Q: What does hybrid DFT (HSE06) give for N on the S site in Hf2N2S [P-3m1]?
A: The acceptor ionization energy (0/-) is 0.01 eV and the (0/-) level's depth below the conduction band minimum is 1.75 eV.

Task: estimate the hybrid DFT (HSE06) result for a Be-on-Zr substitution in ferroelectric orthorhombic ZrO2.
Answer: (0/2-) level relative to the valence band maximum 1.60 eV and (0/2-) level's depth below the conduction band minimum 3.90 eV